First-principles data

HSE06 on r²SCAN+rVV10 geometries run on an SnS-type monolayer of GeSe, at +4% strain along the armchair axis with the other axis held, uniform polarization reversal at fixed lattice (remark: not checked against measurements; not at this method's own saddle) finished: switching barrier E_b = 499.75 meV per 4-atom cell
r2SCAN meta-GGA run on monolayer SnSe in the SnS structure, fixed-cell homogeneous polarization reversal path at a biaxial strain of +2% (remark: not checked against measurements) finished: switching barrier E_b = 148.74 meV per 4-atom cell
DFT-LDA run on single-layer SnS sheet with the SnS-type lattice, fixed-cell homogeneous polarization reversal path at a biaxial strain of +2% (remark: not checked against measurements) finished: switching barrier E_b = 4.05 meV per 4-atom cell
DFT (PBEsol) run on monolayer GeS in the SnS structure, at -2% strain along the armchair axis with the other axis held, uniform polarization reversal at fixed lattice (remark: not checked against measurements) finished: switching barrier E_b = 54.09 meV per 4-atom cell